ScZrRuIr (space group F-43m), (110) surface, 4.5 Å film | optB88-vdW (remark: doubtful: it includes the strain energy of another functional's geometry) | surface energy 1.96 J/m2
AsNF2 (space group No. 36) | rVV10 | bulk modulus 17 GPa
MgZrGe2O7 (space group No. 5), neutral oxygen vacancy defect (site 3 of 4), relative to the pure elements, supercell of 33 atoms | r²SCAN | defect formation energy 3.16 eV
Fe10CoPd (space group No. 12) | HSE | net moment 2.64 μB/atom
KOsOBr4 (space group C2/m), sheet, 1 layer | r2SCAN+D3(BJ) | work function 6.59 eV
Ga2Te5 (space group No. 87), substitutional platinum on the gallium site, on 1 of 8 sublattice sites | PET-OMAD-S+D3(BJ) (machine-learned potential) | substitution energy 1.85 eV
Mg6La2Si3 (space group No. 157), neutral silicon vacancy defect, 66-site supercell | AM05 | density of states within about 0.4 eV of the Fermi level 0.296 states/eV per atom
Sr2Ag5Ga3 (space group No. 115), neutral antisite gallium on the silver sublattice (site 2 of 4), relative to the pure elements, supercell of 30 atoms | r2SCAN+D4 (remark: doubtful: it includes the strain energy of another functional's geometry) | defect formation energy -0.20 eV
niggliite (PtSn), substitutional manganese on the platinum site, 6.25% Mn substitution | r²SCAN | lattice constant a 4.142 Å | lattice constant c 5.472 Å | mean distance from the doped site to its 8 nearest neighbours 2.754 Å | change in volume per atom 0.198 %
zinc blende GaP, substitutional hafnium on the gallium site, on 1 of 16 sublattice sites | rMS-RPBEl | calculated widest gap near the Fermi level 1.324 eV | calculated gap between filled and empty levels 0.000 eV; vs lab value: undoped GaP (cubic, F-43m): band gap = 2.26 eV (300 K)
(110)-oriented ZrNH surface (space group No. 216), 8.8 Å slab | HSE | ionization energy 4.92 eV
(11-20)-oriented PbMn2Cl6 surface (space group No. 162), 9.7 Å slab | SOGGA | ionization energy 5.93 eV
MnAsS4 (space group C2/m), sheet, 2 layers | PBEsol+DMFT | largest lasting moment of a d shell in the paramagnet 2.418 μB | largest instantaneous moment of a d shell 2.811 μB
Cd6HgSe7 (space group No. 160), neutral selenium vacancy defect (site 4 of 7), relative to the pure elements, supercell of 42 atoms | PET-MAD-S 1.6 (machine-learned potential) | defect formation energy 3.04 eV
V2Pt3 (space group I4/mmm), (110) surface, 3.8 Å film | HSE (remark: doubtful) | density of states within about 0.2 eV of the Fermi level 0.936 states/eV per atom
ScPdP (space group Pnma), neutral Pd-on-Sc antisite, 24-atom cell, from the pure elements | LDA (remark: doubtful: it includes the strain energy of another functional's geometry) | defect formation energy 3.43 eV
Cd3ZnSe3Te (space group Cm), (010) surface, 10.7 Å film | HSE | calculated band gap 2.25 eV
BSe, sheet | GGA-PBEsol | electron affinity 2.82 eV
TaAt4 (space group No. 12) | r2SCAN+D3(BJ) | lattice constant a 13.72 Å | lattice constant b 7.897 Å | lattice constant c 9.655 Å
CsBH4 (space group F-43m) | GGA-PBEsol | volume 15.7 Å³/atom
TaRu2Rh (space group No. 123) | GGA-PBEsol | density of states within about 0.4 eV of the Fermi level 0.934 states/eV per atom
Pd3Cu, (0001) film, about 9 Å thick, with Zn for the outermost Cu | HSE (remark: doubtful) | density of states within about 0.2 eV of the Fermi level 0.612 states/eV per atom
Ca2Pd6Si (space group R-3m) | HSE12 | density of states within about 0.4 eV of the Fermi level 0.198 states/eV per atom
ZnNa2SiSe4 (space group No. 42) | SevenNet-l3i5+D3(BJ) (machine-learned potential) | volume 25.8 Å³/atom
(11-20)-oriented Ga2AlBAs4 surface (space group No. 160), 7.7 Å slab | r²SCAN | calculated smallest direct gap 1.471 eV
(101)-oriented LaInOSe2 surface (space group No. 129), 7.8 Å slab | r²SCAN | ionization energy 4.34 eV
Sr2SiO4 (space group No. 70) | HSE | calculated band gap 5.66 eV
CaMo2Ge2C (space group No. 123), substitutional sulfur on the carbon site, on 1 of 4 sublattice sites | LDA | density of states within about 0.4 eV of the Fermi level 0.470 states/eV per atom
Pt2Pd9Cu (space group No. 123), neutral interstitial nitrogen atom, relative to the pure elements, supercell of 48 atoms | PET-MAD-S 1.6 (machine-learned potential) | defect formation energy 1.54 eV
Ca3Mg2Ga (space group No. 65) | r²SCAN | density of states within about 0.4 eV of the Fermi level 0.621 states/eV per atom
Ag2Cr2TiSe6 (space group P-31m), (10-10) surface, 10.8 Å film | r²SCAN | ionization energy 5.30 eV
orthorhombic MnAl6, substitutional palladium on the manganese site, on 1 of 6 sublattice sites | r²SCAN | density of states within about 0.4 eV of the Fermi level 0.291 states/eV per atom